At the r²SCAN level, InAl3AsBi3 [R3m] (remark: without LO-TO splitting) shows a highest optical phonon frequency at Γ of 342 cm⁻¹.